First-principles data

We ran PBE on Li4Rh2HgSi (R3m) and found that its DOS within ~0.4 eV of EF is 0.382 states/eV per atom.
When ordered Pt2Si0.75Ge0.25 (I4/mmm) is calculated with PET-OMat-S (machine-learned potential), the bulk elastic modulus is 195 GPa.